DFT results

| Formula | Space group | Case | Theory | Remark | Result |
|---|---|---|---|---|---|
| bare, unpassivated (001) surface of the monoclinic polymorph of HfO2 | - | surface O atom (bonded to 2 Hf; level with the adsorbate-free surface's top heavy atom) beside reacted Cl2 (split into Cl (on Hf) and Cl (on O)), adsorbate coverage of 0.95 per nm² | r²SCAN on r²SCAN+rVV10 geometries | the surface is metastable, as it has a lower form; other products may be lower | Bader charge of O (ground state) -1.21 e; Bader charge of O (with the core hole, counting its charge) -0.72 e |
| beta-gallium oxide | - | complex formed by S at the O position and Cl at the O position (S(O)–Cl(O)), charge state +1, at the O site coordinated by 3 Ga at 1.84–1.94 Å | DFT-r2SCAN | - | Bader charge of O (mean over 2 atoms 3.9 Å from the defect's centre) -1.29 e; Bader charge of O (one atom 4.0 Å from the defect's centre) -1.30 e; Bader charge of O (one atom 4.1 Å from the defect's centre) -1.28 e |
| OH- and H-passivated Ge(100)-2×1 (one of each per dimer, OH lining one side of the row and H the other) | - | surface O atom (bonded to H and Ge, and to Ga of the adsorbate; 0.1 Å below the adsorbate-free surface's top heavy atom) beside the adsorbed product of the step O-H* + GaMe3 → O-GaMe2* + CH4, adsorbate coverage of 0.78 per nm² | r²SCAN on r²SCAN+rVV10 geometries | the product may have lower forms | Bader charge of O (ground state) -1.27 e; Bader charge of O (with the core hole, counting its charge) -0.80 e |
| tetragonal zirconium silicate (ZrSiO4) | I41/amd | complex formed by a vacant O site and P at the Si position (Vac(O)–P(Si)), q = -3 | DFT-r2SCAN | - | Bader charge of O (one atom 1.5 Å from the defect's centre) -1.41 e; Bader charge of O (mean over 2 atoms 2.1 Å from the defect's centre) -1.18 e; Bader charge of Zr (one atom 2.6 Å from the defect's centre) 2.56 e; Bader charge of Zr (one atom 2.9 Å from the defect's centre) 2.37 e; Bader charge of Zr (one atom 3.1 Å from the defect's centre) 2.71 e; Bader charge of O (mean over 2 atoms 3.2 Å from the defect's centre) -1.49 e |
| bare Si0.5Ge0.5(100), with buckled dimers (p(2×2)) | - | O atom (bonded to H and C) of intact adsorbed HCOOH, coverage 0.82 per nm² | r²SCAN on r²SCAN+rVV10 geometries | one random arrangement of the alloy; less sure, as electrons probably drifted into a level that the hole pulls down | Bader charge of O (with the core hole, counting its charge) -0.73 e; adsorbate's gain of Bader electrons with the core hole (which overstates the charge transfer) 0.61 |
| cubic yttrium oxide | Ia-3 | complex formed by a vacant O site and Zr at the Y position (Vac(O)–Zr(Y)), charge state -1, at the Y site coordinated by 6 O at 2.25–2.33 Å | DFT-r2SCAN | the ground state's spin is unsure; the vacancy's electrons may be shared out unevenly | Bader charge of O (one atom 3.8 Å from the defect's centre) -1.48 e; Bader charge of Y (mean over 2 atoms 3.9 Å from the defect's centre) 2.20 e; Bader charge of Y (one atom 4.0 Å from the defect's centre) 2.21 e; Bader charge of Y (one atom 4.5 Å from the defect's centre) 2.11 e; Bader charge of Y (one atom 4.6 Å from the defect's centre) 2.12 e; Bader charge of O (one atom 4.8 Å from the defect's centre) -1.48 e |
| monoclinic zirconia | P21/c | complex formed by Y at the Zr position and La at the Zr position (Y(Zr)–La(Zr)), charge 0, atom: O with 1 O at 1.50 Å, 2 Zr at 2.13 to 2.82 Å, 1 Y at 2.20 Å and 1 La at 2.57 Å, 2.2 Å from the defect | DFT-r2SCAN | - | Bader charge of O (ground state) -0.74 e; change in the Bader charge of O (from the perfect crystal) 0.56 e |
| ordered Hf0.5Zr0.5O2 | Pc | complex formed by Ga at the Hf position and C at the O position (Ga(Hf)–C(O)), ferroelectric orthorhombic phase with alternating (001) planes of Hf and Zr, q = +3, at the O site neighboring 2 Zr at 2.04–2.16 Å and 1 Hf at 2.13 Å | DFT-r2SCAN | - | Bader charge of O (one atom 3.0 Å from the defect's centre) -1.33 e; Bader charge of Zr (one atom 3.2 Å from the defect's centre) 2.66 e; Bader charge of Zr (one atom 3.3 Å from the defect's centre) 2.64 e; Bader charge of O (mean over 2 atoms 3.4 Å from the defect's centre) -1.33 e; Bader charge of Hf (one atom 3.8 Å from the defect's centre) 2.66 e; Bader charge of Zr (one atom 3.9 Å from the defect's centre) 2.68 e |
| clean Rh(111) surface | - | O atom (in CO; bonded to C; O-C 1.15 Å) of reacted Cr(CO)6 (split into C4CrO4 (on Rh) and 2 × CO (on Rh)), adsorbate coverage of 1.01 per nm² | r²SCAN on r²SCAN+rVV10 geometries | other products may be lower | Bader charge of O (ground state) -1.12 e; Bader charge of O (with the core hole, counting its charge) -0.70 e; adsorbate's gain of Bader electrons with the core hole (which overstates the charge transfer) 1.00 |
| hydroxylated (0001) surface of hexagonal La2O3 with 10.0 OH groups per nm² | - | O atom (in C5H7O2; bonded to C, and to La of the surface) of reacted acetylacetone (enol) (split into C5H7O2 (on La) and H (on O)), adsorbate coverage of 0.83 per nm² | r²SCAN on r²SCAN+rVV10 geometries | one of several forms of this termination; the surface is metastable, as it has a lower form; other products may be lower; a little less sure, as it converged slowly | Bader charge of O (with the core hole, counting its charge) -0.74 e; adsorbate's gain of Bader electrons with the core hole (which overstates the charge transfer) 0.14 |
| alpha-Al2O3 | R-3c | C on Al's site next to Cl on O's site, charge 0, atom: O with 1 C at 1.39 Å and 2 Al at 1.88 to 2.15 Å, 1.4 Å from the defect | DFT-r2SCAN | - | Bader charge of O (ground state) -1.43 e; change in the Bader charge of O (from the perfect crystal) 0.24 e |
| rutile titanium dioxide | P42/mnm | Os at the Ti position (Os(Ti)), charge +4, atom: O with 1 Os at 1.84 Å and 2 Ti at 2.13 to 2.16 Å, 1.8 Å from the defect | DFT-r2SCAN | - | Bader charge of O (ground state) -0.95 e |
| α-cristobalite SiO2(101) with 4.9 single silanols per nm² | - | surface O atom (bonded to Si, and to Sb of the adsorbate; 0.4 Å below the adsorbate-free surface's top heavy atom) beside the adsorbed product of the step O-Sb(NMe2)2* + H → O-Sb(NMe2)(NMeCH2)* + H2 (earlier: Sb(NMe2)3 binds at O-H and loses NMe2 as HNMe2), coverage 0.61 per nm² | r²SCAN on r²SCAN+rVV10 geometries | the product may have lower forms; less sure, as electrons probably drifted into a level that the hole pulls down | Bader charge of O (with the core hole, counting its charge) -0.86 e |
| amorphous InGaZnO4 with 6.9 OH per nm² | - | surface O atom (bonded to Ga, and to Ga of the adsorbate; accepting an H bond from O; 0.6 Å below the adsorbate-free surface's top heavy atom) beside the adsorbed product of the step O-Ga(NMe2)2* + H2O → O-Ga(NMe2)(OH)* + HNMe2 (earlier: Ga(NMe2)3 monomer binds at O-H and loses NMe2 as HNMe2), coverage 0.86 per nm² | r²SCAN on r²SCAN+rVV10 geometries | one small patch, and a learned potential made the glass; the surface is metastable, as it has a lower form; the product may have lower forms | Bader charge of O (ground state) -1.26 e; Bader charge of O (with the core hole, counting its charge) -0.75 e |
| tetragonal SrTiO3 | I4/mcm | Au on Ti's site, charge +1 | DFT-r2SCAN | - | Bader charge of O (mean over 6 atoms 2.0 Å from the defect's centre) -1.14 e; Bader charge of Sr (mean over 8 atoms 3.4 Å from the defect's centre) 1.63 e; Bader charge of Ti (one atom 4.0 Å from the defect's centre) 2.29 e; Bader charge of O (one atom 4.3 Å from the defect's centre) -1.30 e; Bader charge of O (one atom 4.4 Å from the defect's centre) -1.30 e |
| O-covered W(110) (0.50 ML, threefold sites, 2×1) | - | O atom (in O2Ru; bonded to Ru, and to 3 W of the surface) of reacted RuO4 (split into O2Ru (on W) and 2 × O (on W)), adsorbate coverage of 0.88 per nm² | r²SCAN on r²SCAN+rVV10 geometries | other products may be lower | Bader charge of O (ground state) -1.09 e; Bader charge of O (with the core hole, counting its charge) -0.74 e; adsorbate's gain of Bader electrons with the core hole (which overstates the charge transfer) 0.72 |
| hydroxyl-terminated wurtzite ZnO(0001) with bridging OH at a surface density of 5.6 nm⁻² | - | surface O atom (bonded to H and Zn, and to Ta of the adsorbate; donating an H bond to O; 0.4 Å above the adsorbate-free surface's top heavy atom) beside the adsorbed product of the step O-H* + Ta(NMe2)5 → O-Ta(NMe2)4* + HNMe2, adsorbate coverage of 0.92 per nm² | r²SCAN on r²SCAN+rVV10 geometries | the slab has an unscreened polarization field; the product may have lower forms | Bader charge of O (ground state) -1.32 e; Bader charge of O (with the core hole, counting its charge) -1.04 e |
| C-type scandium oxide | - | complex formed by Zr at the Sc position and Mg at the Sc position (Zr(Sc)–Mg(Sc)), q = 0, Sc sites with Sc–O = 2.12 Å (×6) and Sc–O = 2.08–2.16 Å (×6), respectively | DFT-r2SCAN | - | Bader charge of O (one atom 3.6 Å from the defect's centre) -1.39 e; Bader charge of Sc (mean over 2 atoms 4.2 Å from the defect's centre) 2.07 e; Bader charge of Sc (one atom 4.8 Å from the defect's centre) 2.07 e |
| MgO | Fm-3m | Pt on Mg's site, charge +2 | DFT-r2SCAN | - | Bader charge of O (mean over 6 atoms 2.0 Å from the defect's centre) -1.38 e; Bader charge of Mg (mean over 9 atoms 3.0 Å from the defect's centre) 1.67 e |
| wurtzite beryllium oxide | - | complex formed by a vacant O site and Li at the Be position (Vac(O)–Li(Be)), charge +1, atom: O with 3 Be at 1.58 to 1.60 Å and 1 Li at 1.77 Å, 1.8 Å from the defect | DFT-r2SCAN | - | Bader charge of O (ground state) -1.69 e; change in the Bader charge of O (from the perfect crystal) 0.03 e |
| hydroxylated SnO2(110) surface of rutile carrying 4.7 terminal plus 4.7 bridging OH per nm² | - | surface O atom (bonded to 2 Sn, and to Ga of the adsorbate; 0.7 Å below the adsorbate-free surface's top heavy atom) beside the adsorbed product of the step O-GaEt2* + H2O → O-GaEt(OH)* + C2H6 (earlier: GaEt3 binds at O-H and loses Et as C2H6), adsorbate coverage of 0.78 per nm² | r²SCAN on r²SCAN+rVV10 geometries | the product may have lower forms | Bader charge of O (ground state) -1.29 e; Bader charge of O (with the core hole, counting its charge) -0.79 e |
| Ti3AlC(001)/m-HfO2(001)/Ti3AlC(001) stack | - | O atom (bonded to 3 Hf at 2.00 to 2.14 Å; 2.7 Å from the defect's centre; 4.3 Å into the monoclinic HfO2(001) from the electrode's outer plane) at Mg on Hf's site (2.9 Å into the monoclinic HfO2(001) from the electrode's outer plane) in a stack | DFT-r2SCAN | one small model of the interface; the stack's own moments are left out | Bader charge of O (ground state) -1.36 e; gain of electrons on the atom with a core hole (in the bands within about 1 eV of the Fermi level) 0.00 |
| clean Al(111) surface | - | O atom (bonded to H and C, and to Al of the surface) of intact adsorbed HCOOH, adsorbate coverage of 0.91 per nm² | r²SCAN on r²SCAN+rVV10 geometries | - | Bader charge of O (ground state) -1.28 e; Bader charge of O (with the core hole, counting its charge) -0.85 e; adsorbate's gain of Bader electrons with the core hole (which overstates the charge transfer) 0.45 |
| clean Ru(0001) surface | - | O atom (bonded to N, and to Ru of the surface) of intact adsorbed Co(CO)3(NO), adsorbate coverage of 0.99 per nm² | r²SCAN on r²SCAN+rVV10 geometries | partly dissociated, with a bond stretched by over 18% | Bader charge of O (ground state) -0.56 e; Bader charge of O (with the core hole, counting its charge) -0.45 e; adsorbate's gain of Bader electrons with the core hole (which overstates the charge transfer) 0.86 |
| hydroxyl-terminated bixbyite In2O3(111) with 3.4 bridging OH groups per square nanometer | - | surface O atom (bonded to 2 In, and to C of the adsorbate; 0.7 Å below the adsorbate-free surface's top heavy atom) beside intact adsorbed HCOOH, adsorbate coverage of 0.56 per nm² | r²SCAN on r²SCAN+rVV10 geometries | at best metastable, as a reacted form is lower | Bader charge of O (ground state) -1.23 e; Bader charge of O (with the core hole, counting its charge) -0.75 e |
| Ta2O5 (amorphous, 4.7 surface OH per nm²) | - | surface O atom (bonded to 2 H and Ta; donating an H bond to Br; 2.0 Å below the adsorbate-free surface's top heavy atom) beside reacted HBr (split into Br (on Ta) and H (on O)), adsorbate coverage of 0.79 per nm² | r²SCAN on r²SCAN+rVV10 geometries | one small patch, and a learned potential made the glass; the surface is metastable, as it has a lower form; other products may be lower | Bader charge of O (ground state) -1.29 e; Bader charge of O (with the core hole, counting its charge) -1.05 e |
| bare Mo(110) | - | O atom (in C11H10Co2O5; bonded to C) of the adsorbed product of the step CCTBA → CO* + C11H10Co2O5* (CCTBA dissociates at its Co-C bond), coverage 0.89 per nm² | r²SCAN on r²SCAN+rVV10 geometries | the product may have lower forms; a charge-transfer final state, so the main line may lie higher | Bader charge of O (with the core hole, counting its charge) -0.72 e; adsorbate's gain of Bader electrons with the core hole (which overstates the charge transfer) 0.93 |
| wurtzite AlN | P63mc | O on N's site next to Y on Al's site, charge -1, atom: O with 3 Al at 1.76 to 1.93 Å and 1 Y at 2.18 Å, part of the defect | DFT-r2SCAN | - | Bader charge of O (ground state) -1.72 e |
| α-quartz germanium dioxide | - | complex formed by a vacant O site and a vacant O site (Vac(O)–Vac(O)), charge 0, atom: O with 2 Ge at 1.74 to 1.77 Å, 2.8 Å from the defect | DFT-r2SCAN | the vacancy's electrons may be shared out unevenly | Bader charge of O (ground state) -1.27 e; change in the Bader charge of O (from the perfect crystal) -0.01 e |
| HfSiO4 | I41/amd | Si on Hf's site next to interstitial H, charge -1, atom: O with 2 Si at 1.66 to 1.67 Å and 1 Hf at 2.30 Å, 1.7 Å from the defect | DFT-r2SCAN | - | Bader charge of O (ground state) -1.60 e; change in the Bader charge of O (from the perfect crystal) -0.12 e |
| clean Co(0001) surface | - | O atom (bonded to O, and to Co of the surface; one of 2 alike) of intact adsorbed O3, adsorbate coverage of 1.19 per nm² | r²SCAN on r²SCAN+rVV10 geometries | at best metastable, as a reacted form is lower | Bader charge of O (ground state) -0.46 e; Bader charge of O (with the core hole, counting its charge) -0.33 e; local spin moment of O (ground state) 0.21 μB; local spin moment of O (with the core hole) 0.02 μB; adsorbate's gain of Bader electrons with the core hole (which overstates the charge transfer) 0.78 |
| clean (10-10)-oriented GaN surface | - | O atom (bonded to C and Al, and to Ga of the surface) of intact adsorbed AlMe2(OiPr), adsorbate coverage of 1.01 per nm² | r²SCAN on r²SCAN+rVV10 geometries | at best metastable, as a reacted form is lower | Bader charge of O (ground state) -1.33 e; Bader charge of O (with the core hole, counting its charge) -0.79 e; adsorbate's gain of Bader electrons with the core hole (which overstates the charge transfer) 0.20 |